Computed values

[rev-vdW-DF2] InAlAsCl (space group R3m): mean atomic volume = 29.0 Å³ per atom
[GGA-PBEsol] cubic CoGe (space group Pm-3m): mean atomic volume = 12.0 Å³ per atom
[rVV10] trigonal Si2GeSn (space group P3m1): mean atomic volume = 25.1 Å³ per atom
[PBE+U] CuNiAsO4 (space group P21/c): mean atomic volume = 13.6 Å³ per atom